Computed values

| compound | symmetry | method | remark | energy of formation [eV per atom] |
|---|---|---|---|---|
| ruthenium germanide (Ru5Ge) | P-3m1 | revTPSS | doubtful: it includes the strain energy of another functional's geometry | 0.20 |
| HfTiBS | P-3m1 | MACE-MPA-0 (machine-learned potential) | - | -1.13 |